amorphous InGaZnO4 surface with an OH density of 6.9 nm⁻², reaction BuSH → SBu* + H* (by S-H scission; BuSH = butanethiol), 1.16 nm² cell, gas at 10 Pa by transition-state theory on optB88-vdW//r2SCAN+rVV10 (remark: r2SCAN+rVV10 missed its lab check on sticking probabilities; a lower path may exist; one patch of a glass that a learned potential made; the slab has a lower form; with estimated vibrations) -> log10(k/s⁻¹) from the adsorbed state at 250 °C 8.9
amorphous Ta2O5 surface with an OH density of 4.7 nm⁻², reaction [C5H7O2]* + Hf(NMe2)4 → NMe2* + [C5H7O2]Hf(NMe2)3* (Hf(NMe2)4 = tetrakis(dimethylamido)hafnium) at a full inhibitor layer of acetylacetone (enol) (bound by Hacac + OH* → C5H7O2* + H2O; 3.1 per nm²), 1.27 nm² cell, gas at 10 Pa by transition-state theory on optB88-vdW//r2SCAN+rVV10 (remark: not checked against measurements; an unconfirmed saddle; one patch of a glass that a learned potential made; the slab has a lower form; with estimated vibrations) -> log10(k/s⁻¹) from the adsorbed state at 250 °C -10.4
amorphous SiO2 with 4.1 OH per nm², reaction Ru(tmm)(CO)3 → Ru(tmm)(CO)2* + CO (Ru(tmm)(CO)3 = tricarbonyl(trimethylenemethane)ruthenium) at a full inhibitor layer of HCOOH (bound by HCOOH + OH* → CHO2* + H2O; 4.1 per nm²), less one molecule per cell,, 1.45 nm² cell, gas at 10 Pa by transition-state theory on HSE06-D3(BJ)//r2SCAN+rVV10 (remark: not checked against measurements; one patch of a glass that a learned potential made; the slab has a lower form; with estimated vibrations) -> log10(k/s⁻¹) from the adsorbed state at 250 °C -5.6
native oxide of molybdenum, modeled as amorphous MoO3 with 4.1 OH per nm², reaction [C6H6N]* + Hf(NMe2)4 → NMe2* + [C6H6N]Hf(NMe2)3 (Hf(NMe2)4 = tetrakis(dimethylamido)hafnium) at a full inhibitor layer of aniline (bound by aniline + OH* → C6H6N* + H2O; 2.7 per nm²), 1.46 nm² cell, gas at 10 Pa by transition-state theory on rev-vdW-DF2//r2SCAN+rVV10 (remark: not checked against measurements; a structure isn't fully relaxed; an inhibitor lifts off the surface, over an unknown barrier; from a constrained structure, not a true saddle; its electronic state is in doubt; one patch of a glass that a learned potential made; with estimated vibrations) -> log10(k/s⁻¹) from the adsorbed state at 250 °C 5.3